Simulation summary

At the B2GP-PLYP-D3(BJ)//ωB97X-D3(BJ) level, gaseous MoF5(SH) (name: pentafluoro(sulfanyl)molybdenum) (remark: not checked against measurements) shows a vertical IE of 11.14 eV, an adiabatic ionization potential with rearrangement of the cation of 10.22 eV, a vertical EA of 3.11 eV, an AEA of 3.94 eV and a negative-ion vertical detachment energy of 4.20 eV.
According to r2SCAN-D4//ωB97X-D3(BJ), gaseous HfCpCl3 (name: trichloro(cyclopentadienyl)hafnium) (remark: not checked against measurements) has a vertical IE of 9.39 eV, an adiabatic ionization energy of 9.06 eV, a vertical EA of 0.34 eV, an AEA of 0.71 eV and a negative-ion vertical detachment energy of 1.15 eV.
At the PBE0-D3(BJ)//ωB97X-D3(BJ) level, gaseous IrMeCl2 (name: dichloro(methyl)iridium) (remark: not checked against measurements) shows a vertical IE of 9.23 eV, a vertical EA of 2.47 eV, an AEA of 2.64 eV and a negative-ion vertical detachment energy of 2.79 eV.
At the PBE0-D3(BJ)//ωB97X-D3(BJ) level, gaseous Re(O)Me (name: methyloxorhenium) shows a vertical IE of 8.25 eV.
At the B2GP-PLYP-D3(BJ)//ωB97X-D3(BJ) level, gaseous AsF2 (name: arsenic difluoride) (remark: not checked against measurements) shows a vertical IE of 9.21 eV, an adiabatic ionization energy of 9.06 eV, a vertical EA of 0.86 eV, an AEA of 1.08 eV and a negative-ion vertical detachment energy of 1.24 eV.
At the ωB97M-V//ωB97X-D3(BJ) level, gaseous GeF4(PH3) (name: tetrafluoro(phosphine)germanium) (remark: not checked against measurements) shows a vertical IE of 11.60 eV, an IE_ad (cation made up of loosely associated fragments) of 9.64 eV, an adiabatic EA (anion relaxes to weakly associated fragments) of 1.60 eV and a vertical detachment energy of the anion (weakly bound fragments) of 3.90 eV.
At the ωB97M-V//ωB97X-D3(BJ) level, gaseous SiMe3(NCO) (name: (isocyanato)trimethylsilane) (remark: not checked against measurements) shows a vertical IE of 10.31 eV and an adiabatic ionization energy of 9.66 eV.
At the r2SCAN-D4//ωB97X-D3(BJ) level, gaseous SnCl2(NEtMe) (name: dichloro(ethylmethylamido)tin) (remark: not checked against measurements) shows a vertical IE of 8.59 eV, a vertical EA of 2.30 eV, an AEA of 2.87 eV and a negative-ion vertical detachment energy of 3.44 eV.
At the CCSD(T)//ωB97X-D3(BJ) level, gaseous CF3SH (name: trifluoromethanethiol) shows a vertical IE of 11.00 eV and an adiabatic ionization energy of 10.69 eV.
According to PBE0-D3(BJ)//ωB97X-D3(BJ), gaseous CrOBr2 (name: dibromooxochromium) (remark: not checked against measurements) has a vertical IE of 10.13 eV, an adiabatic ionization energy of 10.13 eV, a vertical EA of 2.59 eV, an AEA of 3.01 eV and a negative-ion vertical detachment energy of 3.36 eV.
According to PBE0-D3(BJ)//ωB97X-D3(BJ), gaseous BMe2(OMe) (name: methoxydimethylborane) (remark: not checked against measurements) has a vertical IE of 10.15 eV and an adiabatic ionization energy of 9.39 eV.
At the r2SCAN-D4//ωB97X-D3(BJ) level, gaseous SnMe2F2 (name: difluorodimethyltin) (remark: not checked against measurements) shows a vertical IE of 10.46 eV, an adiabatic ionization energy of 9.86 eV, an AEA of 0.68 eV and a negative-ion vertical detachment energy of 2.42 eV.
According to B2GP-PLYP-D3(BJ)//ωB97X-D3(BJ), gaseous HfF4(OMe2) (name: (dimethyl ether)tetrafluorohafnium) (remark: not checked against measurements) has a vertical IE of 11.88 eV and an IE_ad (cation made up of loosely associated fragments) of 10.53 eV.
According to r2SCAN-D4//ωB97X-D3(BJ), gaseous PtCl(CO)2 (name: dicarbonylchloroplatinum) (remark: not checked against measurements) has a vertical IE of 8.77 eV, an adiabatic ionization energy of 8.51 eV, a vertical EA of 2.24 eV, an AEA of 3.14 eV and a negative-ion vertical detachment energy of 3.78 eV.
At the ωB97M-V//ωB97X-D3(BJ) level, gaseous Rh(EtCp)(cod) (name: (1,5-cyclooctadiene)(ethylcyclopentadienyl)rhodium) (remark: not checked against measurements) shows a vertical IE of 6.88 eV and an adiabatic ionization energy of 6.37 eV.
At the CCSD(T)//ωB97X-D3(BJ) level, gaseous Si(iPr)F3 (name: trifluoro(isopropyl)silane) (remark: not checked against measurements) shows a vertical IE of 11.55 eV and an adiabatic ionization energy of 10.38 eV.
According to ωB97M-V//ωB97X-D3(BJ), gaseous WSCl3 (name: trichlorosulfidotungsten) (remark: not checked against measurements) has a vertical IE of 8.15 eV, an adiabatic ionization energy of 7.82 eV, a vertical EA of 2.32 eV, an AEA of 2.63 eV and a negative-ion vertical detachment energy of 2.88 eV.
According to ωB97M-V//ωB97X-D3(BJ), gaseous BMe(NMe2) (name: (dimethylamido)(methyl)boron) (remark: not checked against measurements) has a vertical IE of 6.84 eV and an adiabatic ionization energy of 5.53 eV.
According to CCSD(T)//ωB97X-D3(BJ), gaseous NbMe3 (name: trimethylniobium) (remark: not checked against measurements) has a vertical IE of 6.96 eV, an adiabatic ionization energy of 6.44 eV, a vertical EA of 0.46 eV, an AEA of 0.76 eV and a negative-ion vertical detachment energy of 0.98 eV.
At the B2GP-PLYP-D3(BJ)//ωB97X-D3(BJ) level, gaseous CoF(CO) (name: carbonylfluorocobalt) (remark: not checked against measurements) shows a vertical IE of 9.79 eV, an adiabatic ionization energy of 9.23 eV and an AEA of 0.83 eV.
At the CCSD(T)//ωB97X-D3(BJ) level, gaseous GaCl(OiPr) (name: chloro(isopropoxo)gallium) (remark: not checked against measurements) shows a vertical IE of 8.46 eV, a vertical EA of 1.99 eV, an AEA of 2.76 eV and a negative-ion vertical detachment energy of 3.42 eV.
According to PBE0-D3(BJ)//ωB97X-D3(BJ), gaseous W(OH)2 (name: dihydroxotungsten) (remark: not checked against measurements; a ground state's spin is unsure) has a vertical IE of 6.86 eV, an adiabatic ionization energy of 6.82 eV and an AEA of 0.49 eV.
According to B2GP-PLYP-D3(BJ)//ωB97X-D3(BJ), gaseous GeCl2(NCMe) (name: (acetonitrile)dichlorogermanium) (remark: not checked against measurements) has a vertical IE of 9.20 eV, an adiabatic ionization energy of 8.35 eV, an adiabatic EA (anion relaxes to weakly associated fragments) of 1.45 eV and a vertical detachment energy of the anion (weakly bound fragments) of 2.11 eV.
At the B2GP-PLYP-D3(BJ)//ωB97X-D3(BJ) level, gaseous MoOCl(OiPr) (name: chloro(isopropoxo)oxomolybdenum) (remark: not checked against measurements) shows a vertical IE of 8.13 eV, an adiabatic ionization energy of 7.72 eV, a vertical EA of 1.28 eV, an AEA of 1.46 eV and a negative-ion vertical detachment energy of 1.58 eV.
At the PBE0-D3(BJ)//ωB97X-D3(BJ) level, gaseous Sn(CH2SiMe3)Cl3 (name: trichloro(trimethylsilylmethyl)tin) (remark: not checked against measurements) shows a vertical IE of 9.98 eV, a vertical EA of 0.40 eV, an AEA of 1.79 eV and a negative-ion vertical detachment energy of 3.27 eV.
According to CCSD(T)//ωB97X-D3(BJ), gaseous ZnCl2(CO) (name: carbonyldichlorozinc) (remark: not checked against measurements) has a vertical IE of 11.39 eV, an adiabatic ionization energy of 10.71 eV, a vertical EA of 0.01 eV, an AEA of 1.24 eV and a negative-ion vertical detachment energy of 2.17 eV.
According to ωB97M-V//ωB97X-D3(BJ), gaseous Be(OH)2 (name: dihydroxoberyllium) (remark: not checked against measurements) has a vertical IE of 11.89 eV and an adiabatic ionization energy of 11.47 eV.
According to ωB97M-V//ωB97X-D3(BJ), gaseous SeHF (name: fluorohydridoselenium) (remark: not checked against measurements) has a vertical IE of 9.91 eV, an adiabatic ionization energy of 9.81 eV, a vertical EA of 0.06 eV and a negative-ion vertical detachment energy of 2.66 eV.
According to CCSD(T)//ωB97X-D3(BJ), gaseous TaS2 (name: tantalum disulfide) (remark: not checked against measurements) has a vertical IE of 8.17 eV, an adiabatic ionization energy of 8.18 eV, a vertical EA of 2.37 eV, an AEA of 2.42 eV and a negative-ion vertical detachment energy of 2.58 eV.
According to r2SCAN-D4//ωB97X-D3(BJ), gaseous Co(CO)2(NO)(NCMe) (name: (acetonitrile)dicarbonyl(nitrosyl)cobalt) (remark: not checked against measurements) has a vertical IE of 7.36 eV and an adiabatic ionization energy of 7.24 eV.
According to PBE0-D3(BJ)//ωB97X-D3(BJ), gaseous SnFCl3 (name: trichlorofluorotin) (remark: not checked against measurements) has a vertical IE of 11.89 eV, an adiabatic ionization energy of 11.38 eV, a vertical EA of 1.37 eV, an AEA of 2.56 eV and a negative-ion vertical detachment energy of 3.63 eV.
According to B2GP-PLYP-D3(BJ)//ωB97X-D3(BJ), gaseous BH2(OMe) (name: methoxyborane) (remark: not checked against measurements) has a vertical IE of 11.47 eV and an adiabatic ionization energy of 10.34 eV.